Computed values

Q: What does optB88-vdW give for Cs4 F5 Tl1 (No. 79)?
A: The theoretical smallest direct gap is 4.748 eV.